Calculated properties

inward diffusion of N at the Si/Ti-terminated Ti5Si3(0001) surface, the most weakly bound atom of an adsorbed layer of 4.2 N atoms/nm² (2 per cell), with the others left on the surface, from its most stable site up to 2.15 Å deep to that 2.15 to 4.3 Å deep | RPBE + harmonic transition-state theory on rescaled rev-vdW-DF2 geometries and vibrations (remark: not checked against measurements) | log10 of the rate constant in s⁻¹ (200 °C): -13.4 | log10 of the rate constant in s⁻¹ (300 °C): -8.8 | log10 of the rate constant in s⁻¹ (400 °C): -5.5
N diffusion into the Ti(0001) surface, 1.9 N/nm², most stable surface site → most stable subsurface site within the top 2.15 Å | rev-vdW-DF2 + harmonic transition-state theory (remark: this method missed its lab check; magnetic, but relaxed without spin) | log10 of the rate constant in s⁻¹ (200 °C): 6.5 | log10 of the rate constant in s⁻¹ (300 °C): 7.7 | log10 of the rate constant in s⁻¹ (400 °C): 8.5